When HgMnIO₆ (#5) is calculated with r2SCAN, the principal component of the electric field gradient at the mercury site is 8.62 ×10²¹ V/m², the EFG asymmetry (Hg) is 0.63, the modulus of the mercury nuclear quadrupole coupling e²Qq/h is 80.7 MHz, the maximum mercury nuclear quadrupole resonance (NQR) frequency is 42.9 MHz and the EFG asymmetry (Mn) is 0.60.
We ran r2SCAN on MoNiAsO (#59) and found that its electron occupation of the 4d subshell per molybdenum atom is 4.5, its E_F-referenced center of mass of the occupied Mo 4d partial DOS is -3.28 eV, its electron occupation of the 3d subshell per nickel atom is 8.9, its E_F-referenced center of mass of the occupied Ni 3d partial DOS is -2.03 eV, its electron occupation of the 4s subshell per arsenic atom is 1.6 and its E_F-referenced center of mass of the occupied As 4s partial DOS is -12.52 eV.
When CaAg2NpBr8 (P2/m) is calculated with r²SCAN+rVV10, the ΔE_f is -1.37 eV atom⁻¹.
We ran r2SCAN on Hf₃Rh₂Ir (#164) and found that its principal component of the electric field gradient at the iridium site is 0.87 ×10²¹ V/m², its EFG asymmetry (Ir) is 0.00, its modulus of the iridium nuclear quadrupole coupling e²Qq/h is 17.1 MHz and its maximum iridium nuclear quadrupole resonance (NQR) frequency is 8.57 MHz.
When YPtCuSi₂ (#129) is calculated with r2SCAN, the principal component of the electric field gradient at the platinum site is -4.03 ×10²¹ V/m² and the EFG asymmetry (Pt) is 0.00.
We ran r²SCAN with HSE06 band edges on the point defect N_O in Hf₃ZrO₈ (#2) (most favourable growth environment for this defect, position 2i, (x, y, z) = (0.05, 0.48, 0.62)) and found that its defect formation energy E^f for a mid-gap Fermi level is 1.24 eV.
When La₆N₄Te (#63) is calculated with r2SCAN, the net magnetization is 0.00 μB/atom.
We ran r2SCAN on CaCu₃Ir₄O₁₂ (#204) and found that its magnetic Curie temperature is 68 K.
When Zn₂Mn₃O₈ (#186) is calculated with r²SCAN + spin-orbit coupling, the orbital moment μ_L of Mn for spins parallel to the c axis is -0.015 μ_B and the orbital magnetic moment of manganese with spins along the a axis is -0.013 μ_B.
When AlInAs₂(112) [P4̄m2] [zincblende (110)] grown on YAG(110) [Ia3̄d] is calculated with r²SCAN+rVV10, the interfacial work of separation is 1.12 J m-2 and the dipole-induced potential shift at the interface is 1.38 eV.
When Co₄Pd₃ (#139) is calculated with r²SCAN + spin-orbit coupling, the magnetocrystalline anisotropy energy per unit volume is 0.78 MJ/m³, the anisotropy energy E_ani is 0.11 meV per magnetic atom, the anisotropy field is 1.7 T, the magnetic hardness parameter is 0.87 and the theoretical (BH)_max is 259 kJ/m³.
When CoMnP₂O₇ (#1) (calculated at 300 K) is calculated with r²SCAN+U, the anharmonic linewidth/frequency (heat-capacity-weighted, %) is 5.1.
We ran HSE06 + spin-orbit coupling on holes in CaBi2Se4 (R-3m) and found that its Seebeck coefficient (1e+21 cm⁻³ doping, 300 K) is 18 μV/K.
When AgTeSeO₆ (#15) is calculated with r2SCAN, the convex hull distance ΔE_hull is 164 meV atom⁻¹, the cohesive energy of the solid is 3.32 eV atom⁻¹, the D(E_F) is 0.15 per eV per atom, the bare Sommerfeld coefficient is 3.15 mJ/(mol K²), the D_calc is 5.67 g/cm3 and the formation energy with SOC is -0.568 eV atom⁻¹.
When Rh₂IrPt₆ (#2) is calculated with r²SCAN + spin-orbit coupling, the magnetocrystalline anisotropy energy per unit volume is 0.28 MJ/m³ and the anisotropy energy E_ani is 0.078 meV per magnetic atom.
When Ba₂AlGeP (#11) is calculated with r²SCAN+rVV10 and r²SCAN, the electron-polaron mass m_pol is 0.56 mₑ.
When F on O's site in RbNbO3 (P4mm) (site 2c at 0.5 0 0.6) is calculated with r²SCAN with HSE06 band edges (remark: further charges may be stable), the E(0/+) - E_VBM is 3.05 eV and the E_CBM - E(0/+) is 0.01 eV.
We ran r²SCAN+rVV10 on SrAl₂Te₄ (#97) and found that its one-dimensional r.m.s. amplitude of vibration of strontium atoms at 298 K is 0.134 Å, its one-dimensional r.m.s. amplitude of vibration of aluminum atoms at 298 K is 0.112 Å and its one-dimensional r.m.s. amplitude of vibration of tellurium atoms at 298 K is 0.114 Å.
We ran r2SCAN on VIr₄Ga₃ (#139) and found that its modulus of the iridium nuclear quadrupole coupling e²Qq/h is 282 MHz and its maximum iridium nuclear quadrupole resonance (NQR) frequency is 148 MHz.
We ran r²SCAN with HSE06 band edges on the point defect Al_Ti in fresnoite (Ba₂TiSi₂O₈) (defect formation energy minimized over growth conditions) and found that its defect formation energy at the valence band maximum (q = +3) is -0.58 eV, its defect formation energy at the valence band maximum (q = +2) is -0.39 eV, its defect formation energy at the valence band maximum (q = +1) is 0.64 eV and its defect formation energy at the valence band maximum (q = 0) is 1.88 eV.
We ran r2SCAN on Hf4AuInC2 (P-6m2) and found that its principal component of the electric field gradient at the gold site is -42.7 ×10²¹ V/m², its EFG asymmetry (Au) is 0.00, its modulus of the gold nuclear quadrupole coupling e²Qq/h is 565 MHz and its maximum gold nuclear quadrupole resonance (NQR) frequency is 282 MHz.
When the PtTe–ML bismuth selenide interface is calculated with r²SCAN+rVV10 with HSE06 band edges (remark: this method failed a lab check: a barrier's change between two contacts, against spectra), the n-type Schottky barrier is -0.571 eV.
We ran r2SCAN on NaGeNbO₅ (#14) and found that its electron-polaron mass m_pol is 3.3 mₑ.
When Ag3SbS4 (Pmn21) is calculated with r2SCAN, the polaron effective mass m_p* (holes) is 0.74 mₑ.